Computed values

HSE06 on r²SCAN geometries gives a Ga atom (neighbours O at 1.84, 1.84, 1.88 and 1.90 Å; nearest metal In at 3.08 Å; 6.63 Å from the defect) at an O vacancy holding one H (charge 0; as H on metal; the missing O was bonded to 2 Ga and 1 Zn; nearest metals Ga at 1.5 Å, Zn at 2.0 Å, In at 3.0 Å, Zn at 3.2 Å and Zn at 3.3 Å) in amorphous mixed oxide of indium, gallium and zinc in the atomic proportions 1:1:2 (remark: not checked against measurements; a learned potential made the glass; this method's Ga and In couplings were 30 to 70% too small in two measured radicals; the isotropic part lacks core polarization; this form is never the stable one in HSE06) a ⁶⁹Ga isotropic hyperfine coupling constant of 143 MHz, a smallest-magnitude ⁶⁹Ga A-tensor principal value of 138 MHz, a principal ⁶⁹Ga HFCC (middle in magnitude) of 138 MHz and a principal ⁶⁹Ga hyperfine coupling constant of largest magnitude of 152 MHz.

LAK on r²SCAN geometries predicts that the metal with the most spin at an O vacancy (charge +1) in a-Ga2O3 (remark: not checked against measurements; a learned potential made the glass; the isotropic part lacks core polarization; such forms are almost never the stable ones; some sites may ionize in a larger cell; some sites aren't minima in HSE06) has a ⟨A_iso(⁶⁹Ga)⟩ over 36 sites where that is Ga of 2725 MHz, an isotropic ⁶⁹Ga hyperfine coupling, lowest of 36 sites where that is Ga of 949 MHz, an isotropic ⁶⁹Ga hyperfine coupling, highest of 36 sites where that is Ga of 5475 MHz, a 1σ of the isotropic ⁶⁹Ga HFC over 36 sites where that metal is Ga of 1101 MHz and an isotropic ⁶⁹Ga hyperfine coupling (mean over the 9 sites where it's bonded to 4 O) of 1898 MHz.

HSE06 on r²SCAN geometries gives a Ga atom (neighbours O at 1.84, 1.86 and 1.88 Å; nearest metal Ga at 3.01 Å; 2.94 Å from the defect) with the most spin in its sphere at an O vacancy holding one H (charge 0; as H on metal; the missing O was bonded to 1 In and 2 Ga; nearest metals Ga at 1.8 Å, In at 2.2 Å, Ga at 2.3 Å, Ga at 3.3 Å and Ga at 3.7 Å) in amorphous oxide of In and Ga in the atomic ratio 1:2 (remark: not checked against measurements; a learned potential made the glass; this method's Ga and In couplings were 30 to 70% too small in two measured radicals; the isotropic part lacks core polarization; this form is never the stable one in HSE06) a ⁶⁹Ga isotropic hyperfine coupling constant of 2557 MHz, a smallest-magnitude ⁶⁹Ga A-tensor principal value of 2478 MHz, a principal ⁶⁹Ga HFCC (middle in magnitude) of 2479 MHz and a principal ⁶⁹Ga hyperfine coupling constant of largest magnitude of 2715 MHz.

LAK on r²SCAN geometries gives a Ga atom (neighbours O at 1.84, 1.87 and 1.89 Å; nearest metal Zn at 2.57 Å; 2.09 Å from the defect) with the most spin in its sphere at an O vacancy (charge +1; the missing O was bonded to 2 Ga and 1 Zn; nearest metals Zn at 1.4 Å, Ga at 2.1 Å, Ga at 2.5 Å, Ga at 2.7 Å and Ga at 3.3 Å) in amorphous Ga-Zn oxide (Ga:Zn = 1:2) (remark: not checked against measurements; a learned potential made the glass; the isotropic part lacks core polarization; this form is never the stable one in HSE06) a ⁶⁹Ga isotropic hyperfine coupling constant of 1957 MHz, a smallest-magnitude ⁶⁹Ga A-tensor principal value of 1875 MHz, a principal ⁶⁹Ga HFCC (middle in magnitude) of 1875 MHz and a principal ⁶⁹Ga hyperfine coupling constant of largest magnitude of 2120 MHz.

DFT-r2SCAN predicts that a Ga atom (neighbours O at 1.81, 1.88, 1.88 and 1.89 Å; nearest metal Ga at 2.88 Å; 2.05 Å from the defect) at an O vacancy (charge +1; the missing O was bonded to 2 Ga and 2 Zn; nearest metals Zn at 1.8 Å, Zn at 1.8 Å, Ga at 2.1 Å, Ga at 2.4 Å and Ga at 3.5 Å) in amorphous Ga-Zn oxide (Ga:Zn = 2:1) (remark: not checked against measurements; a learned potential made the glass; this method's Ga and In couplings were 30 to 70% too small in two measured radicals; the isotropic part lacks core polarization; this form is never the stable one in HSE06) has a ⁶⁹Ga isotropic hyperfine coupling constant of 64.7 MHz, a smallest-magnitude ⁶⁹Ga A-tensor principal value of 60.0 MHz, a principal ⁶⁹Ga HFCC (middle in magnitude) of 61.6 MHz and a principal ⁶⁹Ga hyperfine coupling constant of largest magnitude of 72.4 MHz.

DFT-r2SCAN predicts that a Ga atom (neighbours O at 1.82, 1.90, 1.95 and 1.99 Å; nearest metal Ga at 2.90 Å; 2.13 Å from the defect) at an O vacancy holding one H (charge 0; as H on metal; the missing O was bonded to 3 Ga; nearest metals Ga at 1.8 Å, Ga at 2.1 Å, Ga at 2.1 Å, In at 3.2 Å and Ga at 3.4 Å) in amorphous oxide of In and Ga in the atomic ratio 1:5 (remark: not checked against measurements; a learned potential made the glass; it may ionize in a larger cell; this method's Ga and In couplings were 30 to 70% too small in two measured radicals; the isotropic part lacks core polarization; this form is never the stable one in HSE06) has a ⁶⁹Ga isotropic hyperfine coupling constant of 526 MHz, a smallest-magnitude ⁶⁹Ga A-tensor principal value of 506 MHz, a principal ⁶⁹Ga HFCC (middle in magnitude) of 510 MHz and a principal ⁶⁹Ga hyperfine coupling constant of largest magnitude of 564 MHz.

LAK on r²SCAN geometries gives a Ga atom (neighbours O at 1.81, 1.87 and 1.87 Å; nearest metal Ga at 2.92 Å; 2.26 Å from the defect) with the most spin in its sphere at an O vacancy holding one H (charge 0; as H on metal; the missing O was bonded to 2 Ga and 1 Zn; nearest metals Ga at 1.7 Å, Zn at 2.0 Å, Ga at 2.3 Å, Zn at 3.0 Å and Zn at 3.4 Å) in low-density amorphous InGaZnO4 (5.24 g/cm³) (remark: not checked against measurements; a learned potential made the glass; it may ionize in a larger cell; the isotropic part lacks core polarization; this form is never the stable one in HSE06) a ⁶⁹Ga isotropic hyperfine coupling constant of 1010 MHz, a smallest-magnitude ⁶⁹Ga A-tensor principal value of 952 MHz, a principal ⁶⁹Ga HFCC (middle in magnitude) of 954 MHz and a principal ⁶⁹Ga hyperfine coupling constant of largest magnitude of 1123 MHz.

DFT-r2SCAN predicts that a Ga atom (neighbours O at 1.81, 1.82, 1.87 and 1.88 Å; nearest metal Ga at 3.10 Å; 4.89 Å from the defect) at an O vacancy holding one H (charge 0; as H on metal; the missing O was bonded to 2 Ga and 2 Zn; nearest metals Zn at 1.8 Å, Ga at 1.9 Å, Ga at 2.0 Å, Zn at 2.2 Å and Ga at 3.3 Å) in amorphous oxide of Ga and Zn in the atomic ratio 5:1 (remark: not checked against measurements; a learned potential made the glass; it may ionize in a larger cell; this method's Ga and In couplings were 30 to 70% too small in two measured radicals; the isotropic part lacks core polarization; this form is never the stable one in HSE06) has a ⁶⁹Ga isotropic hyperfine coupling constant of 174 MHz, a smallest-magnitude ⁶⁹Ga A-tensor principal value of 170 MHz, a principal ⁶⁹Ga HFCC (middle in magnitude) of 170 MHz and a principal ⁶⁹Ga hyperfine coupling constant of largest magnitude of 182 MHz.

DFT-r2SCAN gives a Ga atom (neighbours O at 1.84, 1.84 and 1.91 Å; H at 1.61 Å; nearest metal Ga at 3.20 Å; 1.61 Å from the defect) at an O vacancy holding one H (charge 0; as H on metal; the missing O was bonded to 1 In and 2 Ga; nearest metals Ga at 1.8 Å, In at 2.1 Å, Ga at 2.8 Å, In at 3.5 Å and Ga at 3.7 Å) in amorphous In-Ga oxide (In:Ga = 1:1) (remark: not checked against measurements; a learned potential made the glass; it may ionize in a larger cell; this method's Ga and In couplings were 30 to 70% too small in two measured radicals; the isotropic part lacks core polarization; this form is never the stable one in HSE06) a ⁶⁹Ga isotropic hyperfine coupling constant of 34.3 MHz, a smallest-magnitude ⁶⁹Ga A-tensor principal value of 29.1 MHz, a principal ⁶⁹Ga HFCC (middle in magnitude) of 29.6 MHz and a principal ⁶⁹Ga hyperfine coupling constant of largest magnitude of 44.2 MHz.

LAK on r²SCAN geometries predicts that a Ga atom (neighbours O at 1.84, 1.84, 1.85 and 1.85 Å; nearest metal Zn at 2.89 Å; 4.41 Å from the defect) at an O vacancy holding one H (charge 0; as H on metal; the missing O was bonded to 1 Ga and 3 Zn; nearest metals Zn at 1.7 Å, Zn at 2.0 Å, Ga at 2.2 Å, Zn at 2.7 Å and Zn at 3.0 Å) in amorphous oxide of Ga and Zn in the atomic ratio 1:1 (remark: not checked against measurements; a learned potential made the glass; it may ionize in a larger cell; the isotropic part lacks core polarization; this form is never the stable one in HSE06) has a ⁶⁹Ga isotropic hyperfine coupling constant of 62.4 MHz, a smallest-magnitude ⁶⁹Ga A-tensor principal value of 60.1 MHz, a principal ⁶⁹Ga HFCC (middle in magnitude) of 60.7 MHz and a principal ⁶⁹Ga hyperfine coupling constant of largest magnitude of 66.3 MHz.

HSE06 on r²SCAN geometries predicts that a Ga atom (neighbours O at 1.84, 1.88, 1.88 and 1.93 Å; nearest metal Ga at 2.85 Å; 2.32 Å from the defect) at an O vacancy holding one H (charge 0; as H on metal; the missing O was bonded to 1 In and 2 Ga; nearest metals Ga at 1.8 Å, Ga at 2.3 Å, Ga at 3.1 Å, In at 3.4 Å and Ga at 3.5 Å) in amorphous mixed oxide of indium, gallium and zinc in the atomic proportions 1:2:1 (remark: not checked against measurements; a learned potential made the glass; this method's Ga and In couplings were 30 to 70% too small in two measured radicals; the isotropic part lacks core polarization; this form is never the stable one in HSE06) has a ⁶⁹Ga isotropic hyperfine coupling constant of 51.0 MHz, a smallest-magnitude ⁶⁹Ga A-tensor principal value of 48.7 MHz, a principal ⁶⁹Ga HFCC (middle in magnitude) of 49.7 MHz and a principal ⁶⁹Ga hyperfine coupling constant of largest magnitude of 54.6 MHz.